Calculated properties

ordered Sn<sub>0.25</sub>Si<sub>0.75</sub>O<sub>2</sub> (space group P-4m2, no. 115) by rigid-ion Morse (force field) (remark: doubtful: the cell and its end members may not have kept one structure) → ΔH<sub>mix</sub> relative to SiO<sub>2</sub> (Fd-3m) and SnO<sub>2</sub> (Fd-3m) 35.12 meV/atom